Simulation summary

compound	system	functional	remark	result
amorphous phase of In-Ga-Zn-O with 3:2:1 cation stoichiometry	O atom (bonded to 1 In, 1 Ga and 1 Zn at 1.83 to 2.03 Å), defect-free, quenched sample 7	r2SCAN	such values missed their lab check; a learned potential made the glass	¹⁷O quadrupole coupling constant (C_Q) 5.42 MHz; ηQ 0.61
(111)-oriented germanium passivated with one hydrogen atom on each topmost atom	ordered monolayer of the alkene C6H12 (Ge-H* + R-CH=CH2 → Ge-CH2CH2R*, R = butyl)	rev-vdW-DF2	this kind of calculation missed its lab check	most favorable packing density by energy per molecule (3.61 or 4.81) 4.81 molecules/nm²
H2O2 adsorbed on bare Ta(110)	coverage 0.81 per nm², reacted: split into 2 × OH (on Ta), 1 O-O bond opened	rev-vdW-DF2	-	shortest bond from adsorbate O to surface Ta 2.20 angstrom
cubic zinc blende ZnO with S replacing 2.08% of the anions	stress-free, Zn48O47S cell	LDA	not checked against measurements	lattice parameter a 4.506 angstrom